- K₂Na₂PoTe in P4mm, 1/1 superlattice: r2SCAN-L volume per atom 35 Å³ per atom
- NbS2H, sheet, two layers, parallel, S over H: r2SCAN+D3(BJ) IP 6.5 eV